First-principles data

[r²SCAN+rVV10] CoCp2 adsorbed on fluorinated bixbyite Y2O3(111), with 3.1 bridging F per nm², adsorbed without dissociation, 0.52/nm²: shortest adsorbate–surface C–Y distance = 2.96 Å, largest Co-C bond length change upon adsorption = -0.069 Å, largest Δd(C-C) on adsorption = -0.035 Å
[HSE06 on r²SCAN geometries] amorphous Ga-Zn mixed oxide with a molar Ga-to-Zn ratio of 5:1, Zn atom (bonded to 4 O; 3.81 Å from the defect) at an O vacancy with one H 2.2 Å away (charge -1; as H on metal; the missing O was bonded to 2 Ga and 1 Zn; the metals nearest to the vacant site are Ga at 1.6 Å, Ga at 1.7 Å, Zn at 2.4 Å, Ga at 3.0 Å and Ga at 3.1 Å) (remark: such values missed their lab check; a learned potential made the glass; metals trap two of the electrons): QCC C_Q for Zn-67 = 33.1 MHz